Simulation summary

- a-InGaZnO4 obtained at a quenching rate of 270 K ps⁻¹, O atom (bonded to 3 In; 3.35 Å from the defect) at interstitial H (charge -1; as a hydroxyl; nearest metals Ga at 2.3 Å, Ga at 2.8 Å, In at 3.3 Å, In at 3.3 Å and In at 3.6 Å): LAK on r2SCAN geometries (remark: such values missed their lab check; a learned potential made the glass; metals trap two of the electrons, and in HSE06 such forms are almost never as stable as charge +1) electric quadrupole coupling constant C_Q of the O-17 nucleus 4.12 MHz